HSE06 run on cadmium(II) telluride (CdTe) finished: computed band-gap energy = 1.49 eV [expt.: band gap 1.5 eV (bulk)]
r2SCAN run on Mo2O3 (R-3c) finished: κ-weighted median phonon MFP (r2SCAN, BTE, 300 K) = 72.9 nm, Γ_4ph/Γ_total of heat-carrying phonons at 300 K (r2SCAN, BTE) = 1.0 %
r2SCAN run on MgFeCo (011) surface (No. 74) finished: work function = 3.45 eV
r2SCAN, intrinsic part, bands filled at 300 K run on rock salt yttrium monobismuthide finished: unconventional spin Hall conductivity (r²SCAN, spin polarisation along the spin flow) = 0 ħ/e S/cm, r2SCAN SHC = 14 ħ/e S/cm
r2SCAN+rVV10 run on Zn3BeTe4 (No. 121), temperature: 300 finished: c-axis lattice thermal conductivity at 300 K from the Boltzmann transport equation with r2SCAN = 15.14 W/m·K
r2SCAN run on pyrite-type rhodium(IV) oxide finished: ρ_calc = 7.89 g cm⁻³, energy relative to the most stable decomposition products = 56 meV atom⁻¹, atomisation energy per atom = 4.61 eV per atom, Fermi-level density of states = 0.33 per eV per atom [expt.: RhO2 (tetragonal, P42/mnm): density 7.2 g/cm³ (298 K)]
an independent-particle absorption spectrum (r2SCAN, shifted to HSE06's gap) run on o-trizirconium tetranitride finished: computed optical absorption edge minus bandgap = 0.19 eV, birefringence Δn at 589 nm = 0.263, RI at 589 nm = 3.31 [expt.: Zr3N4 (phase not stated): refractive index 3.2]
HSE06 run on ScAsTe (Pnma) finished: BTE-calculated a-axis lattice thermal conductivity κL at T = 300 K at the HSE06 level = 4.84 W/m·K, phononic thermal conductivity κph parallel to the crystallographic b axis at 300 K from the BTE at the HSE06 level = 6.47 W/m·K, BTE-predicted c-direction phonon thermal conductivity κph at 300 K in HSE06 = 4.07 W/m·K, thermal-conductivity-weighted median phonon mean free path at 300 K from HSE06 BTE calculations = 29.9 nm, average isotopically pure lattice thermal conductivity at 300 K (BTE, HSE06) = 5.19 W/m·K, relative contribution of four-phonon processes to the scattering of heat-carrying modes at 300 K, from the Boltzmann transport equation with HSE06 = 3.7 %
OFR2 run on PaPb3 (No. 221) finished: magnetic moment = 0.00 Bohr magnetons per atom
Boltzmann equation in r2SCAN run on Li8TiS6 (No. 185) finished: off-diagonal share of κ_lat at 300 K with the r2SCAN meta-GGA = 9.90 %, lattice thermal conductivity anisotropy ratio κ_max/κ_min at 300 K (BTE, r2SCAN) = 1.17, r2SCAN BTE phonon thermal conductivity κph in the direction of poorest heat conduction at 300 K = 3.33 W/m·K, mean fractional phonon linewidth ⟨Γ/ω⟩ at T = 300 K from r²SCAN = 2.6 %, BTE-calculated mean phonon thermal conductivity κph at 300 K using the r²SCAN functional = 3.71 W/m·K
r2SCAN run on Fe3Ag (Pm-3m), (111) surface finished: surface energy γ = 1.75 J/m²
r2SCAN run on silver subfluoride (Ag2F) finished: ρ_calc = 8.76 g cm⁻³, energy relative to the most stable decomposition products = -35 meV atom⁻¹, atomisation energy per atom = 3.04 eV per atom, Fermi-level density of states = 0.11 per eV per atom [expt.: density 8.57 g/cm³]